Calculations on the polar AbA BcB configuration of parallel bilayer WS2 (planes listed from the bottom, A/B/C for anions, vertical displacement field given as D/ε0, positive values point upward, atomic coordinates frozen) with HSE06 on r²SCAN+rVV10 geometries (remark: not checked against measurements) yield a calculated band gap at -2 V/nm of 1.823 eV, a calculated band gap at 0 V/nm of 1.912 eV and a calculated band gap at 2 V/nm of 1.763 eV.